Computed values

formula; system; theory; remark; result
formation of IrH(Me-amd)(CH3)(CO) from Ir(Me-amd)(CO) and CH4 by gas-phase oxidative addition; Me-amd: N,N'-dimethylacetamidinate; ωB97M-V//ωB97X-D3(BJ); this method missed its lab check on activation energies; transition-state enthalpy at 298 K (relative to the separated reactants, singlet path, step 2 of 2) -67.2 kJ/mol
protonolysis reaction Rh(NH2)2Cl(g) + NH3(g) → Rh(NH2)3(g) + HCl(g); -; PW6B95-D3(BJ)//ωB97X-D3(BJ); "the same calculation in ωB97M-V missed its lab check on activation energies; DFT didn't confirm the whole path; the saddle lies below the separated products; part of the path wasn't followed, so the barrier may be higher"; transition-state enthalpy at 298 K (relative to the separated reactants, singlet path) 49.2 kJ/mol
gas-phase reaction CoCp(CO)2 + SiF(OSiH3)3 → CoF(CO)2 + Si(OSiH3)3(cyclo[CHCHCHCHCH]); "second reactant: a molecular model of a fluoride; surface modeled: silica"; PW6B95-D3(BJ)//ωB97X-D3(BJ); "not checked against measurements; another of the model's groups binds in the highest saddle, which may lie too low"; transition-state enthalpy at 298 K (relative to the separated reactants, triplet path, step 1 of 2) 147.8 kJ/mol
gas-phase ligand exchange Mo(CH2CHCH2)Cp(CO)2 + TiCl4 → MoCpCl(CO)2 + Ti(CH2CHCH2)Cl3; -; r²SCAN-D4//ωB97X-D3(BJ); not checked against measurements; transition-state enthalpy at 298 K (relative to the separated reactants, singlet path, step 1 of 2) 131.8 kJ/mol
protonolysis reaction Ta(OH)2I3(g) + H2O(g) → Ta(OH)3I2(g) + HI(g); -; PW6B95-D3(BJ)//ωB97X-D3(BJ); the same calculation in ωB97M-V missed its lab check on activation energies; transition-state enthalpy at 298 K (relative to the separated reactants, singlet path, step 1 of 2) -4.1 kJ/mol
the gas-phase protolysis MoO(NH2)2Cl2 + NH3 → MoO(NH2)3Cl + HCl; -; r²SCAN-D4//ωB97X-D3(BJ); "the same calculation in ωB97M-V missed its lab check on activation energies; a lower saddle may exist"; transition-state enthalpy at 298 K (relative to the separated reactants, singlet path, step 2 of 2) 23.7 kJ/mol
gas-phase ligand exchange Rh(Me-amd)(CO)2 + AlCl3 → RhCl(CO)2 + Al(Me-amd)Cl2; Me-amd: N,N'-dimethylacetamidinate; PBE0-D3(BJ)//ωB97X-D3(BJ); not checked against measurements; transition-state enthalpy at 298 K (relative to the separated reactants, singlet path, step 1 of 2) -146.7 kJ/mol
the gas-phase ligand exchange Ru(CH3)Cp(CO)2 + GeH4 → RuHCp(CO)2 + GeH3CH3; -; PBE0-D3(BJ)//ωB97X-D3(BJ); "not checked against measurements; part of the path wasn't followed, so the barrier may be higher; a far lower saddle may exist"; transition-state enthalpy at 298 K (relative to the separated reactants, singlet path, step 1 of 2) 177.0 kJ/mol
gas-phase ligand exchange Ir(acac)(cod) + BCl3 → Ir(cod)Cl + BCl2OC(CH3)(CHC(CH3)(O)); acac: acetylacetonate, cod: 1,5-cyclooctadiene; PW6B95-D3(BJ)//ωB97X-D3(BJ); not checked against measurements; transition-state enthalpy at 298 K (relative to the separated reactants, singlet path, step 2 of 2) -31.6 kJ/mol
formation of Mo(N(CH3)2)3(SiHCl2) and HN(CH3)2 from Mo(N(CH3)2)4 and SiH2Cl2 in the gas phase; -; ωB97M-V//ωB97X-D3(BJ); "not checked against measurements; part of the path wasn't followed, so the barrier may be higher"; transition-state enthalpy at 298 K (relative to the separated reactants, singlet path, step 1 of 2) 81.3 kJ/mol